When a strontium antisite on the terbium site (Sr_Tb) in Al1 Se5 Sr2 Tb1 in Cmc2₁ (at the chemical potential limit most favorable to the defect) is calculated with r²SCAN+rVV10 with HSE06 band edges (remark: further charges may be stable), the charge-state +1 formation energy (EF at the VB maximum) is 1.85 eV, the charge-state 0 formation energy (EF at the VB maximum) is 1.33 eV and the charge-state -1 formation energy (EF at the VB maximum) is 1.71 eV.